DFT results

Ca2Zr3O8 (C2/m, monoclinic), (100) facet, slab: large by r²SCAN -> E_ads(F) with this run's functional 1.25 eV